DFT results

tetrasodium orthosilicate (P4̄2₁c) by r2SCAN => mass per unit volume 2.78 g/cm^3, ΔE vs. competing phases 50 meV/atom, E_coh per atom 4.49 eV/atom [expt.: Na4SiO4 (hexagonal): density = 2.5 g/cm³]
CuGaS₂ with 10^15 zinc dopant atoms per cubic centimetre, synthesized at 950 °C with the anion share set to 1 and the copper share to 1 by VASP (PBEsol with hybrid band edges) => log10 of the p-type carrier density in 1/cm³ 18.33, compensating charge density (log10 of the value in cm⁻³) 19.54, thermodynamic supersaturation -1.62 eV
PbCu₂YP₂ (P3̄m1) by r2SCAN => magnetic moment 0.00 μB per atom
SrB2C2 (P4/mbm) by r2SCAN => magnetic moment 0.00 μB per atom
HfNF (P2₁/m) by r2SCAN => magnetic moment 0.00 μB per atom
CsBS₂ (P6̄m2) by HSE06 => computed bandgap 2.97 eV
CsTa3Se6 (P31m) by PBE => magnetic moment 0.00 μB per atom
Si: silicon with 1 B and 2 Sb added, and 2 Si removed, structure d9a023 by our DFT code (PBEsol) => energy relative to the starting structure -0.16 eV